Computed values

When Pb5Bi2O2 (space group P4/mmm) is calculated with HSE (remark: doubtful: it includes the strain energy of another functional's geometry), the heat of formation is -0.33 eV atom⁻¹.
When Pt5InGe (space group P4/mmm) is calculated with r2SCAN-L (remark: doubtful: it includes the strain energy of another functional's geometry), the heat of formation is -0.40 eV atom⁻¹.
When Cu2CdIn2Se5 (space group Cm) is calculated with r2SCAN+SOC (remark: doubtful: it includes the strain energy of another functional's geometry), the heat of formation is -0.59 eV atom⁻¹.
We ran PET-OMat-S (machine-learned potential) on Hf8NiCu3 (space group P4/mmm) and found that its heat of formation is -0.20 eV atom⁻¹.